{"formula": "a free-standing (001) film of 12 cation layers cut from polar orthorhombic (Pca21) ZrO2", "case": "polar axis c, 1×2 cell, with 1 × (O²⁻ added on the positive face and O²⁻ taken off on the negative face) per 53 Å² cell", "xc": "r²SCAN+rVV10", "remark": "not checked against measurements", "mean metal–ligand bond distance ⟨d⟩ in metal layer 7 numbered from the positive polar face [angstrom]": 2.149, "mean metal–ligand bond distance ⟨d⟩ in metal layer 8 numbered from the positive polar face [angstrom]": 2.149, "mean metal–ligand bond distance ⟨d⟩ in metal layer 9 numbered from the positive polar face [angstrom]": 2.149, "mean metal–ligand bond distance ⟨d⟩ in metal layer 10 numbered from the positive polar face [angstrom]": 2.148, "mean metal–ligand bond distance ⟨d⟩ in metal layer 11 numbered from the positive polar face [angstrom]": 2.139, "mean metal–ligand bond distance ⟨d⟩ in metal layer 12 numbered from the positive polar face [angstrom]": 2.080}